formula & symmetry & system & functional & remark & result & observed \\
\hline
tetragonal RhPt5Pd4 & P4/mmm & (101) face, 10.9 Å thick layer & DFT-r2SCAN & - & avg. NN distance r_NN 2.674 Å; z_max − z_min of the slab's atomic positions 10.18 Å; closest atom–atom distance 2.569 Å & - \\
orthorhombic MgCd2Zn3Te6 & Pmm2 & As atom occupying a Te lattice site (site 3 of 6), 1 of 12 replaced & DFT-HSE06 & - & computed widest band gap in the vicinity of the Fermi level 1.802 eV; computed energy separation between the highest filled and lowest empty states 0.000 eV & - \\
Mg2AgInS4 & Cm & (010) surface, 8.1 Å film & AM05 & - & ionization potential (IP) 5.61 eV & - \\
naquite (FeSi) & - & Mo atom occupying a Si lattice site, 1 of 16 replaced & MS0 & - & net spin magnetization integrated over the cell 14 μB; highest spin moment of any atom 1.460 μB & - \\
orthorhombic GeS2 & Fdd2 & - & TPSS & doubtful: it includes the strain energy of another functional's geometry & formation energy from the elements -0.34 eV atom⁻¹ & GeS2 (phase not stated): formation enthalpy = -125.4 kJ/mol (298 K) \\
tetragonal HfPt6Ag & P4/mmm & neutral Ag-on-Hf antisite defect, 32-atom supercell, elemental reference states & r2SCAN+SOC & doubtful: it includes the strain energy of another functional's geometry & formation enthalpy 4.89 eV & - \\
triclinic BiSb2GaTe6 & P1 & neutral vacant Sb site (site 1 of 2), 30-atom supercell, elemental reference states & r2SCAN+rVV10 & doubtful: it includes the strain energy of another functional's geometry & formation enthalpy 1.23 eV & - \\
orthorhombic Ca2Pd4SnGe3 & C222 & Ga atom occupying a Ge lattice site (4-fold site), 1 of 9 replaced & DFT-HSE06 & - & N(E) within ~0.4 eV of E_F 0.364 states/eV per atom & - \\
tetragonal ordered Hf0.5Zr0.5Ag & P4mm & - & DFT-r2SCAN & - & atomic volume 19.7 A^3/atom & - \\
orthorhombic Al4CO4 & Cmc2_1 & Au atom occupying an Al lattice site (site 3 of 3), 1 of 24 replaced & DFT-HSE06 & - & unit-cell edge length a 5.772 Å; unit-cell edge length b 8.535 Å; c-axis lattice parameter 9.162 Å; mean distance between the dopant and its 4 nearest neighbours 2.152 Å; atomic volume change ΔΩ/Ω_0 1.185 % & - \\
orthorhombic LaNiAu2 & Cmcm & (110) face, 11.5 Å thick layer & rev-vdW-DF2 & - & N(E) within ~0.2 eV of E_F 0.569 states/eV per atom & - \\
tetragonal YZrGe & I4/mmm & (001) face, 7.9 Å thick layer & DFT-PBEsol & - & E_vac − E_F 2.81 eV & - \\